1. hexagonal SiC (silicon carbide) [No. 186], tellurium occupying the silicon site at a single Shockley fault with (4,2) stacking on the (0001) plane, 6H polytype, Zhdanov numbers counted towards the Si face, charge 0: HSE06 on r²SCAN geometries (remark: not checked against measurements) E_seg at the site nearest the fault plane, negative for binding -0.151 eV, segregation energy at the lowest-energy site near the fault (negative = bound) -0.184 eV
2. cubic Cu (copper) [No. 225], Li_Cu at the (111) intrinsic stacking fault: r²SCAN (remark: not checked against measurements) E_seg at the site nearest the fault plane, negative for binding -0.020 eV
3. Ru [P63/mmc], Pb on Ru's site at the coherent twin boundary on (10-12): r²SCAN (remark: not checked against measurements; the reference site may not be converged) E_seg at the tighter in-plane site of the fault, negative for binding 0.115 eV, segregation energy at the lowest-energy site near the fault (negative = bound) -0.774 eV
4. F_Co defect 3.0 Å beneath the Co/Si-terminated (100) surface of CoSi, F relaxes off the site: BEEF-vdW on rescaled rev-vdW-DF2 geometries (remark: the same calculation in rev-vdW-DF2 missed its lab check on pure metals) seg. energy (ref. like site at depth 4.3 Å, negative favors this site) -0.53 eV